| formula | space group | system | theory | remark | result |
|---|---|---|---|---|---|
| AuAlS2 | #194 | - | PBEsol+D3(BJ) | - | electron effective mass 0.31 m₀ |
| ordered Ga0.5Al0.5As | #26 | - | GGA-PBEsol | - | E_f -0.36 eV/atom |
| Mo2O2I7Br | #1 | - | rVV10 | - | volume 30.3 Å^3/atom |
| KAgF2 | P63/mmc | +3% biaxial strain in the (11-20) plane | GGA-PBEsol | without LO-TO splitting | maximum zone-center phonon frequency (no LO-TO splitting) 330 cm-1 |